DFT results

formula & system & theory & remark & thickness coupling coefficient kt² [%] \\
\hline
cation-deficient wurtzite Ga$_{0.75}$Sc$_{0.25}$N with 4.17% of cation sites vacant to compensate O on 12.5% of anion sites & stress-free, one quasi-random Ga34Sc12N42O6 cell & LDA & not checked against measurements & 8.4 \\